Computed values

formula & symmetry & case & expt. & functional & result \\
\hline
InCdSbTe & R3m & - & - & DFT-r2SCAN & highest principal lattice thermal conductivity (LTC) at room temperature from an r2SCAN phonon BTE calculation 6.08 W/(m K) \\
BeCdS$_{2}$ & I-42d & - & - & DFT-r2SCAN & highest principal lattice thermal conductivity (LTC) at room temperature from an r2SCAN phonon BTE calculation 9.76 W/(m K) \\
GeSi$_{2}$Te$_{6}$ & C2/c & - & - & r2SCAN+rVV10 & highest principal lattice thermal conductivity (LTC) at room temperature from an r2SCAN phonon BTE calculation 1.12 W/(m K) \\
TaGaSr$_{2}$O$_{6}$ & I4/m & - & - & DFT-r2SCAN & highest principal lattice thermal conductivity (LTC) at room temperature from an r2SCAN phonon BTE calculation 5.02 W/(m K) \\
Ga$_{4}$GeAs$_{2}$Te & I-42m & - & - & r2SCAN+rVV10 & highest principal lattice thermal conductivity (LTC) at room temperature from an r2SCAN phonon BTE calculation 17.41 W/(m K) \\
MgBe2Te3 & Imm2 & temperature: 300 & - & r2SCAN+rVV10 & highest principal lattice thermal conductivity (LTC) at room temperature from an r2SCAN phonon BTE calculation 27.63 W/(m K); Tr(κ$_{L}$)/3 of the isotopically pure material at room temperature (BTE, r2SCAN functional) 26.72 W/(m K); τ$_{4ph}$⁻¹/τ$_{tot}$⁻¹ for heat-carrying modes (r2SCAN-BTE, T = 300 K) 12.0 %; mean free path above which phonons carry half of the heat at room temperature (Boltzmann transport, r²SCAN) 99.8 nm; BTE-calculated LTC along the a axis at room temperature using r2SCAN 18.46 W/(m K); κ$_{lat}$,b (300 K, BTE, r2SCAN) 27.63 W/(m K) \\
Al$_{4}$InSb$_{5}$ & Imm2 & - & - & r2SCAN+rVV10 & highest principal lattice thermal conductivity (LTC) at room temperature from an r2SCAN phonon BTE calculation 23.66 W/(m K); increase in lattice thermal conductivity on isotopic purification at room temperature (dispersion-corrected r2SCAN) 1.26 % \\
CaSrP$_{2}$ & P-62m & temperature: 300, grain: 20 & - & DFT-r2SCAN & highest principal lattice thermal conductivity (LTC) at room temperature from an r2SCAN phonon BTE calculation 3.72 W/(m K); Tr(κ$_{L}$)/3 of the isotopically pure material at room temperature (BTE, r2SCAN functional) 3.61 W/(m K); τ$_{4ph}$⁻¹/τ$_{tot}$⁻¹ for heat-carrying modes (r2SCAN-BTE, T = 300 K) 5.0 %; mean free path above which phonons carry half of the heat at room temperature (Boltzmann transport, r²SCAN) 32.3 nm; BTE-calculated LTC along the a axis at room temperature using r2SCAN 3.53 W/(m K); κ$_{lat}$,b (300 K, BTE, r2SCAN) 3.53 W/(m K) \\
Er$_{7}$I$_{12}$Ir & R$\bar{3}$, No. 148 & - & - & DFT-r2SCAN & highest principal lattice thermal conductivity (LTC) at room temperature from an r2SCAN phonon BTE calculation 0.65 W/(m K) \\
CdZn4Te5 & I-4 & temperature: 300 & - & DFT-r2SCAN & highest principal lattice thermal conductivity (LTC) at room temperature from an r2SCAN phonon BTE calculation 8.30 W/(m K); Tr(κ$_{L}$)/3 of the isotopically pure material at room temperature (BTE, r2SCAN functional) 8.25 W/(m K); τ$_{4ph}$⁻¹/τ$_{tot}$⁻¹ for heat-carrying modes (r2SCAN-BTE, T = 300 K) 16.3 %; mean free path above which phonons carry half of the heat at room temperature (Boltzmann transport, r²SCAN) 195.0 nm; BTE-calculated LTC along the a axis at room temperature using r2SCAN 8.30 W/(m K); κ$_{lat}$,b (300 K, BTE, r2SCAN) 8.30 W/(m K) \\
chalcopyrite GaCuTe$_{2}$ & - & temperature: 300 & thermal conductivity 0.064 W/(cm K) (chalcopyrite) & DFT-r2SCAN & highest principal lattice thermal conductivity (LTC) at room temperature from an r2SCAN phonon BTE calculation 11.86 W/(m K); Tr(κ$_{L}$)/3 of the isotopically pure material at room temperature (BTE, r2SCAN functional) 12.08 W/(m K); τ$_{4ph}$⁻¹/τ$_{tot}$⁻¹ for heat-carrying modes (r2SCAN-BTE, T = 300 K) 14.9 %; mean free path above which phonons carry half of the heat at room temperature (Boltzmann transport, r²SCAN) 176.6 nm; BTE-calculated LTC along the a axis at room temperature using r2SCAN 11.83 W/(m K); κ$_{lat}$,b (300 K, BTE, r2SCAN) 11.83 W/(m K) \\
CuAu-I ordered GaInAs$_{2}$ & P-4m2 & - & - & r2SCAN+rVV10 & highest principal lattice thermal conductivity (LTC) at room temperature from an r2SCAN phonon BTE calculation 21.80 W/(m K) \\
La4Se7S & P1 & - & - & DFT-r2SCAN & highest principal lattice thermal conductivity (LTC) at room temperature from an r2SCAN phonon BTE calculation 1.97 W/(m K) \\
stannite-type InZn$_{2}$CuSe$_{4}$ & - & - & - & DFT-r2SCAN & highest principal lattice thermal conductivity (LTC) at room temperature from an r2SCAN phonon BTE calculation 8.28 W/(m K); increase in κ$_{L}$ from natural abundance to isotopically pure at room temperature in r2SCAN 1.34 % \\
LaSbO$_{4}$ & P2$_{1}$/c & - & - & DFT-r2SCAN & highest principal lattice thermal conductivity (LTC) at room temperature from an r2SCAN phonon BTE calculation 5.24 W/(m K) \\
Mg$_{4}$Se$_{3}$S & R3m & - & - & DFT-r2SCAN & highest principal lattice thermal conductivity (LTC) at room temperature from an r2SCAN phonon BTE calculation 19.09 W/(m K) \\
GaSr$_{3}$P$_{3}$ & Cmce & - & - & r2SCAN+rVV10 & highest principal lattice thermal conductivity (LTC) at room temperature from an r2SCAN phonon BTE calculation 2.81 W/(m K) \\
MgHgTe2 & P-4m2 & - & - & DFT-r2SCAN & highest principal lattice thermal conductivity (LTC) at room temperature from an r2SCAN phonon BTE calculation 1.50 W/(m K) \\
NbI$_{2}$Cl$_{2}$ & Immm & - & - & r2SCAN+rVV10 & highest principal lattice thermal conductivity (LTC) at room temperature from an r2SCAN phonon BTE calculation 4.22 W/(m K) \\
Al$_{2}$GaN$_{3}$ & Cmc2$_{1}$ & temperature: 300 & - & DFT-r2SCAN & highest principal lattice thermal conductivity (LTC) at room temperature from an r2SCAN phonon BTE calculation 116.68 W/(m K); Tr(κ$_{L}$)/3 of the isotopically pure material at room temperature (BTE, r2SCAN functional) 115.36 W/(m K); τ$_{4ph}$⁻¹/τ$_{tot}$⁻¹ for heat-carrying modes (r2SCAN-BTE, T = 300 K) 1.8 %; mean free path above which phonons carry half of the heat at room temperature (Boltzmann transport, r²SCAN) 675.5 nm; BTE-calculated LTC along the a axis at room temperature using r2SCAN 105.69 W/(m K); κ$_{lat}$,b (300 K, BTE, r2SCAN) 111.50 W/(m K) \\
Cd2TeS & P3m1 & - & - & r2SCAN+rVV10 & highest principal lattice thermal conductivity (LTC) at room temperature from an r2SCAN phonon BTE calculation 4.05 W/(m K) \\
ZrSr$_{6}$O$_{8}$ & Fm-3m & - & - & DFT-r2SCAN & highest principal lattice thermal conductivity (LTC) at room temperature from an r2SCAN phonon BTE calculation 4.79 W/(m K) \\
Ga$_{2}$Cu$_{2}$SeS$_{3}$ & C2 & - & - & DFT-r2SCAN & highest principal lattice thermal conductivity (LTC) at room temperature from an r2SCAN phonon BTE calculation 9.80 W/(m K) \\
GaZn$_{2}$O$_{2}$N & Cmc2$_{1}$ & temperature: 300 & - & DFT-r2SCAN & highest principal lattice thermal conductivity (LTC) at room temperature from an r2SCAN phonon BTE calculation 41.51 W/(m K); Tr(κ$_{L}$)/3 of the isotopically pure material at room temperature (BTE, r2SCAN functional) 38.88 W/(m K); τ$_{4ph}$⁻¹/τ$_{tot}$⁻¹ for heat-carrying modes (r2SCAN-BTE, T = 300 K) 8.6 %; mean free path above which phonons carry half of the heat at room temperature (Boltzmann transport, r²SCAN) 169.4 nm; BTE-calculated LTC along the a axis at room temperature using r2SCAN 41.51 W/(m K); κ$_{lat}$,b (300 K, BTE, r2SCAN) 26.55 W/(m K) \\